Task: estimate the HSE06 result for K3V5O14 in P-1.
Answer: calculated minimum direct band gap 3.66 eV

Q: What does r²SCAN give for VO in Pmmn?
A: The α_V/3 at room temperature (r2SCAN, full QHA) is 8.4 ×10⁻⁶ K⁻¹ and the degree of cancellation of the positive thermal expansivity contribution by negative-γ phonon modes at room temperature (r2SCAN meta-GGA) is 1 %.

Q: What does r²SCAN give for a (110)-oriented YZr2N3 surface in I4/mmm?
A: The surface energy σ is 1.29 J/m2.

Task: estimate the an independent-particle absorption spectrum (r2SCAN+rVV10, shifted to HSE06's gap) result for KLaP2S6 in P2_1/c.
Answer: independent-particle birefringence Δn in the long-wavelength limit 0.104, variation of the optical absorption onset with polarisation 0.06 eV, n(0) (IPA) 2.28, high-frequency dielectric constant ε_∞ in the independent-particle approximation 5.18 and calculated optical absorption edge minus bandgap 0.07 eV

Task: estimate the r²SCAN result for ScTiB4 in P6/mmm.
Answer: atomic volume 9.2 Å3/atom

Q: What does r²SCAN give for Cs2W6Br3Cl11 in P31c?
A: The B_0 is 9 GPa.

Task: estimate the r2SCAN, from the optical spectrum result for MgPtGe in F-43m.
Answer: plasma frequency of the Drude term 7.29 eV

Q: What does r²SCAN give for Ca2MgPd3 in R-3m?
A: The atomic volume is 19.6 Å3/atom.

Task: estimate the r²SCAN result for a (101)-oriented Mg2HgAs2 surface in I4_1/acd.
Answer: surface energy σ 0.60 J/m2

Q: What does r²SCAN give for MgBeO2 in I-42d?
A: The net spin moment is 0.00 μB per atom.

Q: What does r2SCAN+rVV10 give for Pt4Ge3Sb2Te3 in R3?
A: The E_f is -0.49 eV per atom.

Task: estimate the the Boltzmann equation for a metal (on r2SCAN's electron-phonon coupling, with PBEsol's spin-orbit correction) result for Ti2TlC MAX phase (spin-orbit: if heavy).
Answer: resistivity due to phonon scattering at room temperature, calculated with the r2SCAN functional and any correction for spin-orbit interaction 13.53 μΩ·cm, phonon-limited resistivity along the most conductive direction at room temperature 9.79 μΩ·cm, ratio of the resistivity along the least conductive direction to that along the most conductive 5.85, electronic mean free path ℓ at room temperature from r²SCAN, with any spin–orbit coupling correction included 16.9 nm, Drude relaxation time at room temperature (r2SCAN, with any spin-orbit correction) 30.2 fs and ρ(300 K) for 8 nm × 8 nm wire (r2SCAN, SOC-corrected where applicable) 20.7 μΩ·cm

Q: What does r2SCAN+rVV10 give for MoOs3Al2 in P-3m1?
A: The shear modulus μ is 149 GPa and the Young's modulus is 381 GPa.

Q: What does Boltzmann equation in PET-MAD, on a structure that the potential relaxed and DFT didn't give for KCuCl4 in P2_1/c (temperature: 300)?
A: The mean relative phonon linewidth at room temperature (BTE, machine-learning potential) is 30.60 %.

Q: What does r²SCAN give for A15 Mo3Ir?
A: The E_f is -0.10 eV per atom.

Task: estimate the r²SCAN result for alpha-SrCN2.
Answer: E_f -0.98 eV per atom
Experimentally, SrCN2 (phase not stated) has a formation enthalpy of -72.5 kcal/mol, or -0.786 eV/atom (298 K).

Q: What does Boltzmann equation in r2SCAN give for Ge3AsP3 in Pnma (temperature: 300)?
A: The average lattice thermal conductivity at room temperature from the Boltzmann transport equation with r2SCAN is 16.52 W/mK, the lattice thermal conductivity along the least conductive direction at room temperature (r2SCAN) is 3.37 W/mK, the maximum-to-minimum directional phonon thermal conductivity ratio at room temperature from the r²SCAN functional is 11.3, the mean phonon Γ/ω (r2SCAN, 300 K) is 0.3 % and the off-diagonal fraction κ_OD/κ_L at room temperature (BTE, r2SCAN) is 0.31 %.

Task: estimate the HSE06 result for BeScAlTiO6 in Pna2_1 (temperature: 300).
Answer: largest principal value of the lattice thermal conductivity tensor at room temperature (HSE06, phonon BTE) 9.88 W/mK, κ_L,avg (300 K, isotopically pure, BTE, HSE06) 9.33 W/mK, four-phonon scattering rate normalized to the total rate for heat-carrying phonons at room temperature (BTE at the HSE06 level) 2.4 %, κ-weighted median phonon MFP (HSE06, BTE, 300 K) 55.3 nm, a-axis lattice thermal conductivity at room temperature (BTE, HSE06) 8.13 W/mK and lattice contribution to the thermal conductivity along b at room temperature (Boltzmann transport, HSE06 hybrid functional) 9.88 W/mK

Q: What does r2SCAN+rVV10 give for K12Pr10Se3S20 in P2?
A: The shear modulus μ is 25 GPa and the Young's modulus is 63 GPa.

Task: estimate the HSEsol result for CaLa2Se4 in I-42d.
Answer: static dielectric constant κ 18.8

Task: estimate the HSE06+D3 result for LuAgP2S6 in P-31c.
Answer: net spin moment 0.00 μB per atom

Q: What does GGA-PBEsol give for a (0001)-oriented Y2Tc3Rh surface in P6_3/mmc?
A: The work function Φ is 2.79 eV.

Q: What does the RPA on the rivals' mixture (on r2SCAN's orbitals) give for LiMnF3 in R3c?
A: The RPA energy with respect to decomposition products is 25 meV atom⁻¹.

Task: estimate the r2SCAN+U result for BaLaTaVO6 in Pc.
Answer: largest atomic magnetic moment 2.11 Bohr magnetons, volume magnetization μ_0M 0.00 T and min(E_non-FM) − E_FM -23 meV per magnetic atom